DFT results

Within vdW-DF-cx, a neutral B interstitial in Ir7In (Fm-3m) (32-atom cell, Ir-rich) (remark: doubtful: it includes the strain energy of another functional's geometry) is found to have a formation energy E_f of 0.9 eV.